Computed values

GeSnSSe in R3m, neutral vacancy on the germanium sublattice, 28-atom simulation cell, with respect to the elemental phases by optB88-vdW (remark: doubtful: it includes the strain energy of another functional's geometry) → formation enthalpy 0.59 eV
molybdenum sulfide selenide in Pm by PBE+D3(BJ) → average volume per atom 18.6 Å³/atom